Relaxed structures from a DFT study of the reaction O-H* + O-Al(acac)2* → (O)2Al(acac)* + Hacac (later ligand exchange; following O-H* + Al(acac)3 → O-Al(acac)2* + Hacac; the grafted Al is bonded to one O of the surface) on amorphous SiO2 with 4.1 OH per nm²

They can include metastable forms, forms that only their symmetry keeps from distorting, and reference structures, such as a clean host or a free molecule. Many lattices were held, and may come from another functional. Learned potentials proposed many of the starting structures, and made any amorphous part.

A slab (1 Al, 10 C, 25 H, 64 O and 29 Si atoms), relaxed in r2SCAN+rVV10 with the first 34 atoms held:
129
Lattice="12.0481 0 0 -0.1842 12.0409 0 0 0 27.5" pbc="T T F"
H 6.495 8.504 6
H 1.397 2.37 6.221
H 5.891 4.253 6.189
H 11.44 11.547 6.235
O 0.269 11.591 6.618
O 0.771 2.226 6.933
O 8.161 3.645 7.092
H 10.633 4.226 7.212
Si 6.606 3.958 7.436
Si 6.571 8.685 7.449
Si 0.771 0.764 7.654
O 7.192 10.182 7.743
H 2.94 4.14 7.884
Si 9.444 3.98 8.027
O 5.941 2.668 8.148
O 7.549 7.546 8.092
O 5.076 8.57 8.086
O 2.237 0.405 8.21
O 6.488 5.182 8.481
O 9.145 0.083 8.704
O 11.695 0.874 8.784
O 9.067 5.368 8.81
O 3.884 10.753 8.875
O 9.703 2.679 8.951
Si 7.654 6.183 8.968
Si 7.948 10.878 9
Si 3.326 0.06 9.347
Si 10.2 1.178 9.301
Si 4.285 9.267 9.312
O 8.806 9.659 9.647
O 2.968 8.441 9.835
O 6.863 11.426 10.101
O 5.329 9.28 10.562
O 2.308 11.819 10.685
Si 3.028 4.299 9.331
O 3.055 5.897 9.439
O 4.474 1.16 9.661
Si 5.372 2.509 9.67
O 4.393 3.742 9.995
O 1.818 3.62 10.175
O 7.316 6.419 10.534
Si 2.861 7.013 10.56
O 6.542 2.607 10.804
O 10.358 1.1 10.904
O 1.412 6.757 11.24
Si 9.199 9.466 11.211
O 10.685 10.003 11.468
O 11.74 3.277 11.564
O 4.136 7.026 11.582
Si 1.308 3.329 11.688
O 9.009 7.95 11.707
Si 7.115 11.487 11.704
O 9.051 3.178 11.781
Si 10.463 2.361 11.928
Si 4.97 8.397 11.909
O 7.985 0.851 12.042
Si 7.622 2.424 12.004
Si 7.664 7.073 11.964
Si 2.006 0.293 12.136
O 8.166 10.339 12.101
O 1.969 1.93 12.23
O 0.319 11.825 12.372
O 6.413 7.987 12.495
O 1.69 4.59 12.673
Si 1.162 6.145 12.729
O 5.869 11.338 12.728
Si 11.408 10.601 12.784
O 3.987 9.258 12.854
O 7.943 6.025 13.155
O 11.694 6.205 13.295
O 0.246 9.37 13.334
O 2.765 11.624 13.257
O 10.728 1.835 13.426
O 7.12 2.75 13.509
O 1.955 7.225 13.665
O 10.295 11.222 13.808
Si 3.375 10.279 13.947
Si 1.157 8.486 14.345
H 4.059 5.708 14.377
Si 5.964 11.279 14.378
Si 10.31 0.676 14.479
H 8.01 10.363 14.459
Si 8.282 6.413 14.713
O 9.702 7.208 14.712
Si 11.204 6.615 14.821
O 8.765 0.987 14.853
Si 7.385 1.865 14.873
O 2.286 9.511 14.88
O 7.136 10.256 14.858
O 4.573 10.692 14.936
O 6.236 0.729 14.97
H 7.01 8.224 15.16
O 7.112 7.288 15.391
O 0.127 7.811 15.392
C 4.028 5.598 15.468
H 1.86 0.32 15.589
O 8.468 5.048 15.585
O 11.264 0.654 15.77
C 2.929 4.656 15.825
H 9.406 4.899 15.838
H 4.999 5.219 15.79
O 11.197 5.33 15.765
H 4.229 2.941 15.866
H 3.843 6.586 15.89
H 11.806 1.439 15.996
C 3.205 3.282 15.954
H 7.615 3.712 16.039
O 1.756 5.138 15.976
H 3.552 0.675 16.057
C 2.206 2.346 16.132
O 0.942 2.666 16.226
O 7.227 2.813 16.155
C 2.506 0.896 16.257
Al 0.233 4.293 16.663
O 10.773 3.322 17.236
H 2.253 0.572 17.273
H 9.755 0.934 17.893
H 8.579 2.219 18.06
C 10.599 2.792 18.384
O 0.722 4.681 18.359
C 9.49 1.807 18.502
C 0.37 4.061 19.435
H 9.316 1.496 19.531
C 11.406 3.11 19.491
H 11.192 2.636 20.44
H 2.195 4.193 20.505
C 1.14 4.44 20.657
H 1.087 5.524 20.79
H 0.773 3.939 21.551

A slab (1 Al, 10 C, 25 H, 64 O and 29 Si atoms), relaxed in r2SCAN+rVV10 with the first 34 atoms held:
129
Lattice="12.0481 0 0 -0.1842 12.0409 0 0 0 27.5" pbc="T T F"
H 6.495 8.504 6
H 1.397 2.37 6.221
H 5.891 4.253 6.189
H 11.44 11.547 6.235
O 0.269 11.591 6.618
O 0.771 2.226 6.933
O 8.161 3.645 7.092
H 10.633 4.226 7.212
Si 6.606 3.958 7.436
Si 6.571 8.685 7.449
Si 0.771 0.764 7.654
O 7.192 10.182 7.743
H 2.94 4.14 7.884
Si 9.444 3.98 8.027
O 5.941 2.668 8.148
O 7.549 7.546 8.092
O 5.076 8.57 8.086
O 2.237 0.405 8.21
O 6.488 5.182 8.481
O 9.145 0.083 8.704
O 11.695 0.874 8.784
O 9.067 5.368 8.81
O 3.884 10.753 8.875
O 9.703 2.679 8.951
Si 7.654 6.183 8.968
Si 7.948 10.878 9
Si 3.326 0.06 9.347
Si 10.2 1.178 9.301
Si 4.285 9.267 9.312
O 8.806 9.659 9.647
O 2.968 8.441 9.835
O 6.863 11.426 10.101
O 5.329 9.28 10.562
O 2.308 11.819 10.685
Si 3.02 4.298 9.33
O 3.027 5.895 9.454
O 4.472 1.162 9.661
Si 5.367 2.513 9.668
O 4.388 3.746 9.992
O 1.811 3.602 10.158
O 7.314 6.421 10.534
Si 2.858 7.018 10.572
O 6.534 2.614 10.804
O 10.348 1.095 10.903
Si 9.195 9.472 11.216
O 1.418 6.778 11.278
O 11.732 3.277 11.544
O 10.675 10.009 11.499
O 4.141 7.028 11.579
Si 1.299 3.318 11.672
O 9.004 7.956 11.709
Si 7.107 11.49 11.705
O 9.044 3.182 11.769
Si 10.455 2.364 11.916
Si 4.967 8.4 11.912
O 7.969 0.858 12.05
Si 7.615 2.432 12.002
Si 7.659 7.079 11.963
Si 2.002 0.286 12.135
O 8.167 10.35 12.107
O 1.96 1.921 12.217
O 0.32 11.809 12.369
O 6.413 7.995 12.498
O 1.695 4.572 12.656
O 5.859 11.331 12.726
Si 1.176 6.124 12.75
Si 11.417 10.593 12.811
O 3.982 9.255 12.861
O 7.937 6.031 13.154
O 11.708 6.167 13.325
O 0.246 9.344 13.343
O 2.758 11.617 13.258
O 10.722 1.839 13.408
O 7.121 2.769 13.508
O 1.965 7.182 13.719
O 10.351 11.237 13.873
Si 3.366 10.277 13.955
Si 1.157 8.464 14.36
Si 5.953 11.283 14.376
Si 10.329 0.707 14.495
H 8.001 10.373 14.476
H 3.525 2.127 14.602
Si 8.278 6.416 14.711
O 9.709 7.192 14.714
Si 11.203 6.584 14.844
O 8.775 1.01 14.857
Si 7.386 1.878 14.867
O 2.282 9.498 14.885
O 7.122 10.258 14.863
O 4.562 10.703 14.941
O 6.244 0.735 14.952
H 2.05 1.295 15.2
H 7.009 8.23 15.157
O 7.119 7.297 15.4
O 0.129 7.783 15.408
C 2.871 1.963 15.46
H 4.127 4.354 15.633
O 8.464 5.051 15.583
O 11.288 0.768 15.782
H 9.412 4.904 15.799
O 11.183 5.297 15.792
C 2.332 3.247 15.99
H 7.596 3.72 16.047
C 3.123 4.392 16.038
H 3.48 1.478 16.233
O 7.243 2.808 16.162
H 4.488 6.651 16.216
H 11.348 1.594 16.295
O 1.122 3.21 16.434
H 3.056 7.65 16.614
C 2.686 5.554 16.678
C 3.596 6.726 16.836
Al 0.059 4.548 17.085
O 1.519 5.667 17.2
H 9.027 1.332 17.382
O 10.95 3.092 17.439
H 3.902 6.79 17.886
C 10.017 2.97 18.315
C 9.334 1.648 18.379
O 11.509 5.368 18.611
H 10.054 0.908 18.744
H 8.469 1.669 19.039
C 9.688 3.994 19.205
C 10.457 5.152 19.309
H 9.771 7.108 19.698
H 8.849 3.856 19.873
C 10.094 6.233 20.273
H 10.978 6.535 20.838
H 9.294 5.937 20.949

A slab (1 Al, 10 C, 25 H, 64 O and 29 Si atoms), relaxed in r2SCAN+rVV10 with the first 34 atoms held:
129
Lattice="12.0481 0 0 -0.1842 12.0409 0 0 0 27.5" pbc="T T F"
H 6.495 8.504 6
H 1.397 2.37 6.221
H 5.891 4.253 6.189
H 11.44 11.547 6.235
O 0.269 11.591 6.618
O 0.771 2.226 6.933
O 8.161 3.645 7.092
H 10.633 4.226 7.212
Si 6.606 3.958 7.436
Si 6.571 8.685 7.449
Si 0.771 0.764 7.654
O 7.192 10.182 7.743
H 2.94 4.14 7.884
Si 9.444 3.98 8.027
O 5.941 2.668 8.148
O 7.549 7.546 8.092
O 5.076 8.57 8.086
O 2.237 0.405 8.21
O 6.488 5.182 8.481
O 9.145 0.083 8.704
O 11.695 0.874 8.784
O 9.067 5.368 8.81
O 3.884 10.753 8.875
O 9.703 2.679 8.951
Si 7.654 6.183 8.968
Si 7.948 10.878 9
Si 3.326 0.06 9.347
Si 10.2 1.178 9.301
Si 4.285 9.267 9.312
O 8.806 9.659 9.647
O 2.968 8.441 9.835
O 6.863 11.426 10.101
O 5.329 9.28 10.562
O 2.308 11.819 10.685
Si 3.021 4.299 9.329
O 3.036 5.896 9.456
O 4.471 1.161 9.657
Si 5.363 2.511 9.664
O 4.386 3.744 9.993
O 1.809 3.611 10.159
O 7.3 6.464 10.514
Si 2.858 7.02 10.57
O 6.532 2.604 10.792
O 10.337 1.097 10.902
Si 9.178 9.478 11.224
O 1.411 6.79 11.262
O 11.723 3.283 11.525
O 10.646 10.039 11.511
O 4.133 7.032 11.588
O 9.029 3.178 11.749
Si 1.288 3.325 11.67
O 9.002 7.963 11.742
Si 7.088 11.497 11.708
Si 10.445 2.373 11.91
Si 4.978 8.396 11.92
Si 7.603 2.434 11.997
Si 7.669 7.063 11.959
Si 1.987 0.296 12.127
O 7.958 0.858 12.072
O 8.132 10.339 12.111
O 1.962 1.934 12.218
O 0.292 11.852 12.34
O 6.406 7.933 12.533
O 1.666 4.589 12.652
Si 1.142 6.141 12.728
O 5.832 11.342 12.716
Si 11.394 10.645 12.81
O 4.006 9.245 12.889
O 7.973 5.891 13.013
O 2.723 11.596 13.243
O 11.666 6.2 13.279
O 0.247 9.406 13.327
O 10.735 1.854 13.397
O 7.071 2.798 13.485
O 1.909 7.198 13.719
O 10.336 11.282 13.884
Si 3.36 10.281 13.959
Si 1.114 8.497 14.349
H 7.93 10.261 14.359
Si 5.948 11.307 14.372
Si 10.321 0.757 14.508
H 3.84 1.844 14.55
Si 8.565 5.65 14.499
O 9.259 4.194 14.642
O 9.657 6.808 14.847
O 6.263 0.764 14.927
O 8.786 1.112 14.898
Si 7.379 1.936 14.858
Si 11.258 6.518 14.855
O 2.273 9.493 14.885
O 7.111 10.302 14.867
O 4.539 10.757 14.941
H 4.483 6.75 15.028
H 10.115 4.213 15.113
H 4.485 4.175 15.179
H 2.399 1.115 15.335
O 0.027 7.848 15.364
C 3.242 1.795 15.46
H 6.63 6.299 15.471
O 7.328 5.645 15.571
C 3.521 4.276 15.664
O 11.307 0.822 15.778
O 11.568 5.238 15.751
C 2.749 3.137 15.862
C 4.045 6.702 16.031
H 7.189 3.819 16.05
C 3.119 5.528 16.14
H 3.896 1.395 16.243
O 7.126 2.856 16.156
H 3.519 7.632 16.239
H 11.404 1.661 16.266
O 1.589 3.155 16.431
O 1.997 5.731 16.714
H 4.85 6.589 16.767
Al 0.573 4.546 16.961
O 11.334 3.191 17.381
H 8.782 2.234 17.632
H 10.024 1.074 18.089
C 9.548 2.012 18.386
C 10.548 3.114 18.39
O 0.4 5.238 18.626
H 9.061 1.9 19.353
C 10.605 4.019 19.459
C 11.559 5.028 19.531
H 9.906 3.902 20.275
H 11.475 6.975 20.355
C 11.622 5.949 20.705
H 0.576 5.907 21.141
H 10.878 5.711 21.462

A slab (1 Al, 10 C, 25 H, 64 O and 29 Si atoms), relaxed in r2SCAN+rVV10 with the first 34 atoms held:
129
Lattice="12.0481 0 0 -0.1842 12.0409 0 0 0 27.5" pbc="T T F"
H 6.495 8.504 6
H 1.397 2.37 6.221
H 5.891 4.253 6.189
H 11.44 11.547 6.236
O 0.269 11.59 6.618
O 0.771 2.226 6.933
O 8.161 3.645 7.092
H 10.634 4.226 7.212
Si 6.606 3.958 7.436
Si 6.571 8.685 7.449
Si 0.771 0.764 7.654
O 7.192 10.182 7.744
H 2.94 4.14 7.884
Si 9.444 3.98 8.027
O 5.941 2.668 8.148
O 7.549 7.546 8.092
O 5.076 8.57 8.086
O 2.237 0.405 8.21
O 6.488 5.182 8.481
O 9.145 0.083 8.704
O 11.695 0.874 8.784
O 9.067 5.368 8.81
O 3.884 10.753 8.875
O 9.703 2.679 8.951
Si 7.654 6.183 8.968
Si 7.948 10.878 9
Si 3.326 0.06 9.346
Si 10.2 1.178 9.301
Si 4.285 9.267 9.312
O 8.806 9.659 9.647
O 2.968 8.441 9.835
O 6.863 11.426 10.101
O 5.329 9.28 10.562
O 2.308 11.819 10.685
Si 3.027 4.299 9.33
O 3.056 5.897 9.44
O 4.475 1.16 9.661
Si 5.371 2.51 9.67
O 4.39 3.741 9.997
O 1.815 3.623 10.173
O 7.317 6.419 10.534
Si 2.861 7.013 10.561
O 6.54 2.609 10.804
O 10.356 1.1 10.904
O 1.412 6.758 11.24
Si 9.198 9.467 11.212
O 10.682 10.007 11.473
O 11.738 3.278 11.562
O 4.135 7.026 11.582
Si 1.305 3.33 11.686
O 9.009 7.952 11.709
Si 7.114 11.488 11.704
O 9.049 3.179 11.781
Si 10.461 2.362 11.928
Si 4.97 8.397 11.909
O 7.983 0.853 12.043
Si 7.62 2.426 12.005
Si 7.664 7.074 11.964
Si 2.006 0.295 12.135
O 8.165 10.341 12.102
O 1.968 1.932 12.228
O 0.318 11.828 12.371
O 6.412 7.986 12.496
O 1.688 4.59 12.673
Si 1.162 6.146 12.729
O 5.867 11.338 12.728
Si 11.409 10.605 12.787
O 3.987 9.259 12.854
O 7.945 6.025 13.155
O 11.695 6.206 13.296
O 0.249 9.373 13.332
O 2.764 11.626 13.256
O 10.728 1.838 13.425
O 7.12 2.753 13.51
O 1.956 7.226 13.664
O 10.303 11.226 13.819
Si 3.375 10.281 13.946
Si 1.159 8.488 14.344
H 4.1 5.687 14.374
Si 5.963 11.282 14.377
Si 10.312 0.683 14.484
H 8.01 10.367 14.463
Si 8.284 6.414 14.713
O 9.704 7.21 14.714
Si 11.206 6.618 14.823
O 8.763 0.987 14.85
Si 7.386 1.867 14.873
O 2.288 9.513 14.88
O 7.134 10.259 14.858
O 4.573 10.695 14.936
O 6.234 0.732 14.968
H 7.009 8.222 15.158
O 7.113 7.287 15.391
O 0.128 7.817 15.391
C 4.037 5.617 15.467
H 1.854 0.348 15.583
O 8.473 5.051 15.587
O 11.259 0.678 15.78
H 4.235 2.959 15.85
C 2.939 4.678 15.829
H 9.411 4.903 15.842
H 5.003 5.261 15.828
O 11.205 5.336 15.769
H 3.83 6.618 15.848
H 3.552 0.692 16.035
H 11.797 1.465 16.006
C 3.212 3.302 15.95
H 7.618 3.713 16.039
O 1.77 5.163 15.992
C 2.213 2.367 16.138
C 2.509 0.915 16.249
O 7.232 2.813 16.157
O 0.951 2.69 16.251
Al 0.249 4.321 16.684
H 2.268 0.584 17.265
O 10.797 3.351 17.278
H 9.769 0.996 18.001
H 8.592 2.283 18.114
C 10.606 2.87 18.443
O 0.735 4.748 18.37
C 9.498 1.886 18.58
C 11.395 3.236 19.549
C 0.366 4.178 19.467
H 9.309 1.607 19.616
H 11.167 2.801 20.512
H 2.184 4.387 20.535
C 1.123 4.604 20.682
H 1.036 5.688 20.794
H 0.769 4.11 21.586

A slab (1 Al, 10 C, 25 H, 64 O and 29 Si atoms), relaxed in r2SCAN+rVV10 with the first 34 atoms held:
129
Lattice="12.0481 0 0 -0.1842 12.0409 0 0 0 27.5" pbc="T T F"
H 6.495 8.504 6
H 1.397 2.37 6.221
H 5.891 4.253 6.189
H 11.44 11.547 6.236
O 0.269 11.59 6.618
O 0.771 2.226 6.933
O 8.161 3.645 7.092
H 10.634 4.226 7.212
Si 6.606 3.958 7.436
Si 6.571 8.685 7.449
Si 0.771 0.764 7.654
O 7.192 10.182 7.744
H 2.94 4.14 7.884
Si 9.444 3.98 8.027
O 5.941 2.668 8.148
O 7.549 7.546 8.092
O 5.076 8.57 8.086
O 2.237 0.405 8.21
O 6.488 5.182 8.481
O 9.145 0.083 8.704
O 11.695 0.874 8.784
O 9.067 5.368 8.81
O 3.884 10.753 8.875
O 9.703 2.679 8.951
Si 7.654 6.183 8.968
Si 7.948 10.878 9
Si 3.326 0.06 9.346
Si 10.2 1.178 9.301
Si 4.285 9.267 9.312
O 8.806 9.659 9.647
O 2.968 8.441 9.835
O 6.863 11.426 10.101
O 5.329 9.28 10.562
O 2.308 11.819 10.685
Si 3.023 4.299 9.328
O 3.044 5.896 9.448
O 4.474 1.161 9.661
Si 5.368 2.512 9.669
O 4.386 3.742 9.997
O 1.808 3.612 10.154
O 7.313 6.42 10.534
Si 2.861 7.016 10.567
O 6.533 2.612 10.807
O 10.347 1.096 10.903
Si 9.192 9.471 11.217
O 1.417 6.767 11.26
O 11.727 3.282 11.536
O 10.674 10.003 11.504
O 4.138 7.031 11.582
Si 1.294 3.32 11.665
O 9 7.956 11.71
Si 7.107 11.492 11.705
O 9.042 3.185 11.768
Si 10.453 2.368 11.913
Si 4.964 8.403 11.913
Si 7.615 2.433 12.006
Si 7.655 7.08 11.962
Si 1.999 0.284 12.134
O 7.971 0.858 12.052
O 8.165 10.351 12.107
O 1.95 1.92 12.204
O 0.319 11.801 12.366
O 6.409 7.997 12.498
O 1.691 4.569 12.656
Si 1.173 6.124 12.737
O 5.858 11.338 12.726
Si 11.415 10.589 12.815
O 3.981 9.262 12.86
O 7.932 6.036 13.159
O 11.704 6.176 13.301
O 2.751 11.622 13.264
O 10.725 1.844 13.404
O 0.234 9.34 13.36
O 7.128 2.77 13.514
O 1.967 7.184 13.698
O 10.35 11.24 13.874
Si 3.363 10.28 13.957
H 3.496 2.6 14.43
Si 1.159 8.454 14.358
Si 5.95 11.289 14.376
Si 10.338 0.712 14.494
H 8 10.385 14.48
Si 8.27 6.437 14.712
O 9.71 7.198 14.708
Si 11.199 6.572 14.825
O 8.785 1.01 14.862
Si 7.396 1.878 14.873
O 2.284 9.491 14.885
O 7.12 10.262 14.86
O 4.56 10.71 14.941
O 6.252 0.738 14.958
H 2.161 1.566 15.033
H 7.006 8.262 15.136
C 2.918 2.299 15.306
O 7.118 7.332 15.392
O 0.144 7.75 15.407
O 8.442 5.083 15.606
H 3.983 4.751 15.713
O 11.169 5.267 15.743
O 11.308 0.771 15.772
H 9.395 4.916 15.784
H 3.622 1.833 16.005
C 2.277 3.477 15.96
H 7.596 3.725 16.057
C 2.989 4.667 16.134
O 7.265 2.806 16.171
H 11.383 1.59 16.295
O 1.078 3.316 16.386
H 4.248 6.925 16.636
C 2.502 5.694 16.938
H 2.738 7.803 17.019
Al -0.067 4.563 17.134
C 3.328 6.904 17.219
H 9.112 1.172 17.372
O 10.978 3.041 17.529
O 1.349 5.656 17.511
C 9.947 2.892 18.297
H 3.577 6.925 18.285
C 9.384 1.516 18.372
O 11.085 5.48 18.468
H 10.157 0.835 18.741
H 8.509 1.471 19.018
C 9.4 3.936 19.032
C 9.993 5.203 19.067
H 8.873 6.989 19.09
H 8.503 3.755 19.608
C 9.354 6.325 19.817
H 10.118 6.909 20.332
H 8.598 5.977 20.521

A slab (1 Al, 10 C, 25 H, 64 O and 29 Si atoms), relaxed in r2SCAN+rVV10 with the first 34 atoms held:
129
Lattice="12.0481 0 0 -0.1842 12.0409 0 0 0 27.5" pbc="T T F"
H 6.495 8.504 6
H 1.397 2.37 6.221
H 5.891 4.253 6.189
H 11.44 11.547 6.236
O 0.269 11.59 6.618
O 0.771 2.226 6.933
O 8.161 3.645 7.092
H 10.634 4.226 7.212
Si 6.606 3.958 7.436
Si 6.571 8.685 7.449
Si 0.771 0.764 7.654
O 7.192 10.182 7.744
H 2.94 4.14 7.884
Si 9.444 3.98 8.027
O 5.941 2.668 8.148
O 7.549 7.546 8.092
O 5.076 8.57 8.086
O 2.237 0.405 8.21
O 6.488 5.182 8.481
O 9.145 0.083 8.704
O 11.695 0.874 8.784
O 9.067 5.368 8.81
O 3.884 10.753 8.875
O 9.703 2.679 8.951
Si 7.654 6.183 8.968
Si 7.948 10.878 9
Si 3.326 0.06 9.346
Si 10.2 1.178 9.301
Si 4.285 9.267 9.312
O 8.806 9.659 9.647
O 2.968 8.441 9.835
O 6.863 11.426 10.101
O 5.329 9.28 10.562
O 2.308 11.819 10.685
Si 3.022 4.291 9.314
O 3.043 5.889 9.416
O 4.467 1.163 9.653
Si 5.354 2.514 9.661
O 4.384 3.749 9.992
O 1.81 3.56 10.101
O 7.329 6.414 10.539
Si 2.846 7.005 10.534
O 6.506 2.601 10.801
O 10.335 1.115 10.902
O 1.371 6.754 11.162
Si 9.164 9.498 11.246
O 11.717 3.319 11.455
Si 1.286 3.305 11.615
O 4.118 7.011 11.558
O 8.988 3.224 11.683
O 8.992 7.974 11.719
O 10.594 10.084 11.67
Si 7.071 11.505 11.707
Si 10.417 2.444 11.835
Si 4.95 8.38 11.9
Si 7.59 2.445 11.991
Si 7.66 7.075 11.972
Si 1.987 0.265 12.14
O 7.945 0.868 12.066
O 8.102 10.348 12.12
O 1.911 1.903 12.187
O 0.324 11.763 12.41
O 6.388 7.961 12.495
O 1.728 4.578 12.551
Si 1.149 6.11 12.64
O 5.805 11.344 12.703
O 3.962 9.238 12.842
Si 11.359 10.658 12.982
O 7.972 6.044 13.172
O 11.699 6.063 13.244
O 10.643 1.998 13.348
O 2.741 11.598 13.272
O 7.101 2.805 13.493
O 1.911 7.222 13.561
O 0.042 9.351 13.605
Si 3.329 10.23 13.952
H 3.438 3.722 14.067
O 10.433 11.467 14.085
H 3.564 1.995 14.373
Si 1.095 8.381 14.392
Si 5.902 11.284 14.352
Si 10.312 0.987 14.55
H 8.004 10.546 14.598
Si 8.307 6.396 14.738
Si 11.288 6.283 14.833
O 9.818 6.963 14.833
O 6.189 0.743 14.905
O 8.731 1.116 14.9
Si 7.302 1.911 14.861
C 3.569 2.979 14.855
O 2.248 9.427 14.865
O 7.104 10.304 14.852
O 4.535 10.665 14.928
H 7.121 8.317 15.088
O 1.254 3.157 15.333
H 4.526 3.109 15.357
O 7.238 7.403 15.389
O 0.231 7.473 15.433
O 11.306 4.889 15.607
O 8.264 5.027 15.626
O 11.191 1.571 15.769
C 2.43 3.05 15.813
H 7.34 3.754 16.019
H 9.118 4.733 15.993
O 7.016 2.831 16.145
Al 11.678 3.274 16.241
H 11.004 1.005 17.148
C 2.688 2.981 17.196
O 10.006 3.373 17.223
H 3.715 2.872 17.521
O 0.432 3.196 17.863
O 11.036 0.459 18.016
C 1.685 3.048 18.145
C 9.459 3.166 18.343
H 7.461 3.848 18.375
H 8.652 5.15 18.372
C 8.428 4.164 18.781
C 10.406 0.901 19.062
C 9.698 2.079 19.22
C 1.989 2.947 19.604
H 3.055 2.835 19.798
H 8.342 4.212 19.867
H 9.849 11.022 19.887
H 1.45 2.09 20.019
H 1.612 3.837 20.115
H 9.195 2.162 20.175
C 10.301 11.97 20.195
H 11.352 11.759 20.411
H 9.991 0.294 21.093

A slab (1 Al, 5 C, 17 H, 62 O and 29 Si atoms), relaxed in r2SCAN+rVV10 with the first 34 atoms held:
114
Lattice="12.0481 0 0 -0.1842 12.0409 0 0 0 27.5" pbc="T T F"
H 6.495 8.504 6
H 1.397 2.37 6.221
H 5.891 4.253 6.189
H 11.44 11.547 6.236
O 0.269 11.59 6.618
O 0.771 2.226 6.933
O 8.161 3.645 7.092
H 10.634 4.226 7.212
Si 6.606 3.958 7.436
Si 6.571 8.685 7.449
Si 0.771 0.764 7.654
O 7.192 10.182 7.744
H 2.94 4.14 7.884
Si 9.444 3.98 8.027
O 5.941 2.668 8.148
O 7.549 7.546 8.092
O 5.076 8.57 8.086
O 2.237 0.405 8.21
O 6.488 5.182 8.481
O 9.145 0.083 8.704
O 11.695 0.874 8.784
O 9.067 5.368 8.81
O 3.884 10.753 8.875
O 9.703 2.679 8.951
Si 7.654 6.183 8.968
Si 7.948 10.878 9
Si 3.326 0.06 9.346
Si 10.2 1.178 9.301
Si 4.285 9.267 9.312
O 8.806 9.659 9.647
O 2.968 8.441 9.835
O 6.863 11.426 10.101
O 5.329 9.28 10.562
O 2.308 11.819 10.685
Si 3.012 4.299 9.329
O 3.006 5.895 9.461
O 4.47 1.165 9.659
Si 5.36 2.517 9.665
O 4.383 3.751 9.989
O 1.805 3.595 10.153
O 7.326 6.418 10.538
Si 2.848 7.022 10.578
O 6.53 2.618 10.797
O 10.349 1.097 10.902
Si 9.199 9.473 11.216
O 1.407 6.792 11.289
O 10.68 10.013 11.495
O 11.733 3.284 11.55
O 4.136 7.028 11.579
Si 1.303 3.322 11.673
O 9.005 7.961 11.717
Si 7.11 11.493 11.702
O 9.039 3.191 11.751
Si 10.451 2.375 11.903
Si 4.966 8.398 11.912
O 7.967 0.864 12.047
Si 7.613 2.439 11.99
Si 7.664 7.074 11.971
Si 2.015 0.293 12.14
O 8.177 10.36 12.108
O 1.961 1.927 12.217
O 0.331 11.813 12.374
O 6.413 7.989 12.496
O 1.701 4.581 12.647
O 5.864 11.323 12.718
Si 1.182 6.129 12.763
Si 11.43 10.593 12.804
O 3.979 9.261 12.852
O 7.953 6.029 13.165
O 0.252 9.342 13.337
O 2.775 11.633 13.262
O 10.694 1.848 13.4
O 11.725 6.15 13.372
O 7.124 2.778 13.497
O 1.972 7.193 13.722
O 10.36 11.236 13.871
Si 3.377 10.286 13.953
Si 1.175 8.478 14.361
H 7.999 10.345 14.391
Si 5.96 11.272 14.367
Si 10.303 0.704 14.47
Si 8.279 6.412 14.727
O 9.715 7.203 14.73
Si 7.363 1.873 14.846
O 7.151 10.27 14.849
O 6.235 0.727 14.938
O 8.757 1.009 14.856
Si 11.221 6.616 14.873
O 2.289 9.519 14.884
O 4.581 10.682 14.939
H 7.036 8.258 15.146
O 7.137 7.328 15.398
O 0.146 7.818 15.421
O 8.464 5.076 15.624
O 11.254 0.815 15.773
O 11.244 5.387 15.903
H 7.437 3.752 15.96
O 7.21 2.814 16.138
H 11.14 1.644 16.257
Al 9.838 4.77 16.644
O 9.997 3.062 17.158
H 8.749 0.737 17.466
H 10.329 0.664 18.212
C 9.416 2.585 18.22
C 9.334 1.107 18.314
O 9.497 5.464 18.258
H 8.875 0.785 19.247
C 8.915 3.396 19.237
C 9.008 4.79 19.238
H 8.461 2.913 20.091
H 7.686 6.207 20.069
C 8.533 5.596 20.397
H 9.321 6.288 20.701
H 8.229 4.977 21.239
